Computed values

## InGa3Se4, Si substituting for Ga (site 1 of 3) in a sheet, 16.7% Si
SCAN+rVV10 results
remark: doubtful
work function: 3.96 eV

## CrNbTe5 [No. 11]
DFT-r2SCAN results
volume: 28.8 Å³ per atom

## KRb2TeH [No. 123]
DFT-HSE06 results
computed widest gap near the Fermi level: 3.217 eV
computed gap between filled and empty levels: 3.217 eV

## Pt5Pd4 [Immm], (010) surface, 16.5 Å film
DFT-PBEsol results
density of states within about 0.2 eV of the Fermi level: 2.026 states/eV per atom

## Al2HfSc4 [No. 166], (10-11) surface, 12.3 Å thick
DFT-r2SCAN results
work function: 3.31 eV

## ordered CdSn0.5Si0.5P2 [No. 40]
PET-MAD-S 1.6 (machine-learned potential) results
volume: 23.4 Å³ per atom

## Sn2AgPdLa [No. 129], neutral H_i, pure-element reservoirs, 30-atom supercell
PET-OMat-S (machine-learned potential) results
formation energy: 0.33 eV

## TaCrSr2O6 [No. 87], neutral V_O (4-fold site), calculated in a cell of 30 atoms
PBEsol+DMFT results
remark: not the ground state
largest lasting moment of a d shell in the paramagnet: 3.367 μB
largest instantaneous moment of a d shell: 3.517 μB